Calculated properties

the reaction Ru(cod)(CO)3* → Ru(cod)(CO)2* + CO* on Ru(0001), cod: 1,5-cyclooctadiene by optB88-vdW//rev-vdW-DF2 (remark: this method puts whole depositions too far uphill; a ligand is bound by another atom than usual) → ΔEr (each adsorbed species calculated separately) -0.45 eV
reaction Rh(acac)(cod)* → Rh(cyclo[CCH2CH2CHCHCH2CH2CH])(acac)* + H* on Rh(211), acac: acetylacetonate, cod: 1,5-cyclooctadiene by RPBE//rev-vdW-DF2 (remark: this method puts whole depositions too far uphill) → ΔEr (each adsorbed species calculated separately) -0.55 eV